Q: What does DFT (LDA) give for a 2D form of InYTe₂Cl₂ (space group Pc, No. 7) (2 monolayers) (remark: doubtful)?
A: The ionization potential is 5.5 eV.

Q: What does DFT (PBEsol) give for a neutral Ti vacancy (site 1 of 2) in HfTi3O8 (space group C222) (36-atom cell)?
A: The mean outward shift of the defect site's first shell of neighbours is 0.225 Å and the largest shift of a host atom is 0.581 Å.

Task: estimate the DFT (PBEsol) result for Ge2Bi2S5 (space group Cm).
Answer: volume 24 Å³ per atom

Task: estimate the r2SCAN+D3(BJ)-ATM result for a (11-20)-oriented Sn₂AuIrZr₂ surface (space group R3m, No. 160) (film 4.5 angstroms in thickness).
Answer: surface energy 1.8 J/m²